DFT results

transition-state theory on optB88-vdW//r²SCAN+rVV10 run on amorphous SiO2 with 4.1 OH/nm², MoO2Br2 adsorbed, 10 Pa gas pressure, 1.45 nm² cell (remark: not checked against measurements; one patch of a glass that a learned potential made; the slab has a lower form) finished: log10 of the equilibrium fractional coverage by the intact molecule at 250 °C, ignoring reactions = -4.4
DFT-r2SCAN run on amorphous InGaZnO4, O atom (bonded to 2 In and 1 Ga; 2.87 Å from the defect) at an O vacancy holding one H (charge -1; as H on metal; the missing O was bonded to 1 In and 3 Ga; nearest metals Ga at 2.0 Å, Ga at 2.2 Å, Ga at 2.5 Å, In at 2.5 Å and In at 2.9 Å) (remark: such values missed their lab check; a learned potential made the glass; metals trap two of the electrons, and in HSE06 such forms are almost never as stable as charge +1) finished: ¹⁷O QCC (C_Q) = 5.61 MHz, asymmetry ηQ of the quadrupole coupling tensor = 0.61
r²SCAN+rVV10//rev-vdW-DF2 run on TiSi2(131) surface step SiBrCl3(ad) → SiCl3(ad) + Br(ad) (Strukturbericht C54, Si/Ti-terminated, cell edges a < b < c) (remark: the same calculation in rev-vdW-DF2 missed its lab check; no saddle was found on the path) finished: barrier along the proposed path, relative to the adsorbed reactant = 0.01 eV, top of the proposed energy profile, with the gas-phase reactant as the zero of energy = -0.91 eV
PBE0-D3(BJ) run on gaseous cyclo[C(CH3)CH2CH2CH2CH2CH] finished: permanent dipole moment = 0.29 D, highest occupied molecular orbital (HOMO) level = -6.56 eV, theoretical frontier orbital energy gap = 6.40 eV, E_ZPE = 457.6 kJ/mol, standard absolute entropy, 298 K = 345 J/(mol K)
optB88-vdW//r²SCAN+rVV10 run on bare Ru(0001), reaction [C5H9O2]* + Ru(tmm)(CO)3 → [C5H9O2]Ru(tmm)(CO)2* + CO (Ru(tmm)(CO)3 = tricarbonyl(trimethylenemethane)ruthenium) at a full inhibitor layer of pivalic acid (bound by tBuCOOH → C5H9O2* + ½ H2; 3.8 per nm²), less one molecule per cell,, 1.57 nm² cell (remark: not checked against measurements; from a constrained structure, not a true saddle; the products lie above the transition state) finished: apparent activation energy relative to the separated reactants = 0.36 eV
r²SCAN ΔSCF on HSE06 geometries run on m-HfO2(001)/a-SiO2 heterostructure, Si atom (bonded to 1 H at 1.44 Å and 3 O at 1.61 to 1.64 Å; bonded to the added H; 1.5 Å into the amorphous SiO2 from the interface) at interstitial H (charge -1; 1.3 Å into the amorphous SiO2 from the interface) in a stack (remark: atoms' shifts narrowly missed their lab check; one small model of the interface; the frozen core made Si's shifts 12% too large in test molecules) finished: silicon 2p binding energy minus its average over the interior of the amorphous SiO2 lacking the defect = -1.90 eV
HSE06 ΔSCF on r²SCAN+rVV10 geometries run on bare Si(100) slab with p(2×2) dimer buckling, surface Si atom (bonded to 3 Si, and to O of the adsorbate; 0.3 Å below the adsorbate-free surface's top heavy atom) beside reacted WOCl4 (split into Cl2OW (on Si) and 2 × Cl (on Si)), adsorbate coverage of 0.85 per nm² (remark: its lab check passed, but had no case like this; other products may be lower) finished: Si 2p3/2 core ionization energy (relative to the vacuum level of the surface with no adsorbate, calibrated using one experimental peak) = 105.52 eV, Si 2p3/2 core-level shift with respect to the substrate line = 1.23 eV
r²SCAN+rVV10 run on short-circuited Ru(0001)/Hf0.5Zr0.5O2(111)/Ru(0001) capacitor with a polar Pca2_1 film, 6 cation planes thick, ordered alloy, hcp Ru strained to fit the film, abrupt single-domain model, polarization counted from cubic fluorite, polarized from bottom to top, with one added H atom in the top electrode, one per 45 Å², neutral cell, planes counted from the interface that the polarization points away from (remark: not checked against measurements) finished: local density of states at the Fermi energy in cation plane 1 = 0.090 per eV per cation, local density of states at the Fermi energy in cation plane 2 = 0.0053 per eV per cation, local density of states at the Fermi energy in cation plane 3 = 0.00026 per eV per cation, local density of states at the Fermi energy in cation plane 4 = 0.00031 per eV per cation, local density of states at the Fermi energy in cation plane 5 = 0.0061 per eV per cation, local density of states at the Fermi energy in cation plane 6 = 0.11 per eV per cation
DFT-r2SCAN run on orthorhombic hafnium oxide (space group Pca21), Na_i (remark: this charge state isn't settled) finished: Bader charge on Na for defect charge state q = -1 = 0.81 e
r²SCAN+rVV10 run on vacancy-compensated Lu-doped HfO2 (monoclinic, P21/c) with 6.25% Lu on cation sites and 1.56% vacancies on O sites, stress-free, Hf30Lu2O63 SQS supercell, one configuration finished: average AIM (Bader) charge of Lu = 2.20 e, average AIM (Bader) charge of Hf = 2.72 e, average AIM (Bader) charge of O = -1.36 e
DFT-r2SCAN run on Σ5 (310)[001] symmetric tilt grain boundary in rutile TiO2 (remark: not checked against measurements; may depend on the cell's size) finished: work of separation per unit area = 0.87 J m⁻²
DFT-r2SCAN run on Al (space group Fm-3m), Ru on Al's site, 108-site supercell finished: Ru site moment, m(Ru) = 0.00 Bohr magnetons